DFT results

We ran r²SCAN on Al2In4N4AsP [Cm] (under uniaxial strain of +2% in the [010] direction) and found that its longest As bond length in the first coordination shell is 2.576 Å and its average strain perpendicular to the loading direction is -0.597 %.
When Cr4KCsAs4 [C2/m] (under 1 GPa pressure) is calculated with GGA-PBE, the longest As bond length in the first coordination shell is 2.488 Å and the volume change is -1.886 %.